Computed values

Q: What does HSE06 give for Rb$_{2}$CaMgSb$_{2}$ [P$\bar{4}$m2]?
A: The ρ is 3.530 g/cm^3, the avg. NN distance r$_{NN}$ is 3.324 Å, the a is 5.118 Å, the lattice constant c is 8.599 Å and the Sb-site bond length averaged over the 4 nearest neighbours is 3.064 Å.